Ca4AgAuN (Cmcm) was studied in DFT (r2SCAN), where its mean Ca Bader volume equals 15.1 Å³, its mean Ag Bader volume equals 45.9 Å³, its mean Au Bader volume equals 46.8 Å³ and its mean N Bader volume equals 19.1 Å³.